Within DFT-r2SCAN, the (100) surface of TiMn2Ga3 (Cmmm) (3.8 Å film) (remark: doubtful) is found to have a surface energy σ of 1.31 J m⁻².
Within HSEsol, FeRh5Ga4 (110) (P4/mmm) (8.4 Å thick) (remark: doubtful: it includes the strain energy of another functional's geometry) is found to have a surface energy σ of 1.84 J m⁻².
The (11-20) surface of PdNi (P3m1) (7.9 Å film) was studied in DFT-PBEsol, where its surface energy σ equals 2.02 J m⁻².
Within DFT-HSE06, MgYSc4 (110) (P4/mmm) (9.4 Å thick) (remark: doubtful: it includes the strain energy of another functional's geometry) is found to have a surface energy σ of 1.05 J m⁻².
The (100) surface of K4AgCl5 (I4) (19.1 Å film) was studied in DFT-HSE06, where its surface energy σ equals 0.15 J m⁻².
TaNiAl2 (110) (P4/mmm) (6.0 Å thick) was studied in DFT-HSE06 (remark: doubtful: it includes the strain energy of another functional's geometry), where its surface energy σ equals 2.13 J m⁻².
praseodymium oxytelluride (101) (I4/mmm) (3.8 Å thick) was studied in PET-OMat-S (machine-learned potential), where its surface energy σ equals 0.66 J m⁻².
Within DFT-r2SCAN, Mg4CuGa (001) (C2/c) (9.5 Å thick) is found to have a surface energy σ of 0.91 J m⁻².
Within r2SCAN+D3(BJ)-ATM, tetragonal double perovskite strontium zinc tungstate (100) (11.1 Å thick) is found to have a surface energy σ of 1.38 J m⁻².
The (110) surface of CaMg4La5 (P4/mmm) (8.3 Å film) was studied in DFT-r2SCAN, where its surface energy σ equals 0.78 J m⁻².
LaYCu2O4 (11-20) (P-3m1) (7.3 Å thick) was studied in HISS+SOC (remark: doubtful: it includes the strain energy of another functional's geometry), where its surface energy σ equals 0.83 J m⁻².
Within DFT (LDA), discandium trisulfide (001) (Fddd) (5.5 Å thick) (remark: doubtful: it includes the strain energy of another functional's geometry) is found to have a surface energy σ of 0.77 J m⁻².
Ta3Ni2 (110) (I4/mmm) (4.5 Å thick) was studied in r2SCAN+rVV10, where its surface energy σ equals 2.78 J m⁻².
Within DFT (LDA), Pb4SnTe5 (100) (Immm) (4.5 Å thick) (remark: doubtful: it includes the strain energy of another functional's geometry) is found to have a surface energy σ of 0.35 J m⁻².
L12 VPt3 (311) (4.7 Å thick) was studied in DFT-r2SCAN (remark: doubtful), where its surface energy σ equals 2.10 J m⁻².
Within DFT (LDA), the (100) surface of ZrTiGeSi3 (C2) (4.3 Å film) (remark: doubtful: it includes the strain energy of another functional's geometry) is found to have a surface energy σ of 1.66 J m⁻².
Be2Hf (11-20) (P6/mmm) (3.8 Å thick) was studied in r2SCAN+rVV10 (remark: doubtful: it includes the strain energy of another functional's geometry), where its surface energy σ equals 2.72 J m⁻².
Within vdW-DF3-opt1, CaPb2Te3 (010) (Immm) (6.4 Å thick) (remark: doubtful: it includes the strain energy of another functional's geometry) is found to have a surface energy σ of 0.31 J m⁻².
Within r2SCAN+D3(BJ)-ATM, the (100) surface of BaAgBi (P4/nmm) (7.5 Å film) is found to have a surface energy σ of 0.67 J m⁻².
Within DFT-HSE06, Ta4CoSi (100) (I422) (9.2 Å thick) (remark: doubtful: it includes the strain energy of another functional's geometry) is found to have a surface energy σ of 3.31 J m⁻².
Within PET-OMat-S (machine-learned potential), Sc4FeRh3 (100) (I4/mmm) (8.9 Å thick) is found to have a surface energy σ of 1.58 J m⁻².
Within DFT-HSE06, K2NaZnF6 (110) (Fm-3m) (11.7 Å thick) (remark: doubtful: it includes the strain energy of another functional's geometry) is found to have a surface energy σ of 0.36 J m⁻².
Within sX-LDA, CdHg2Se2Te (110) (Cmc2_1) (19.8 Å thick) (remark: doubtful: it includes the strain energy of another functional's geometry) is found to have a surface energy σ of 0.28 J m⁻².
Within DFT-r2SCAN, Ag8Ge (100) (I4/mmm) (8.6 Å thick) is found to have a surface energy σ of 1.01 J m⁻².